Mo₄RuRh₇Co₄ (Fmm2, no. 42) by PET-OMat-S (machine-learned potential) -> shear modulus (Hill average) 131.2 GPa, Young's modulus (Hill average) 332.9 GPa, highest zone-centre vibration of the computed cell 245.4 cm⁻¹, energy of mixing from MoRu2Co and MoRh2Co in the Pmm2 structure -1.458 meV/atom, Poisson's ratio (Hill average) 0.269, longitudinal speed of sound in a polycrystal 6.115 km/s
CaMg₃Cu₃ (P6₃/m, no. 176) by SevenNet-0 (machine-learned potential) -> shear modulus (Hill average) 13.61 GPa, Young's modulus (Hill average) 36.00 GPa, elastic constant C11 37.90 GPa, elastic constant C12 20.34 GPa, elastic constant C13 38.78 GPa, elastic constant C33 92.24 GPa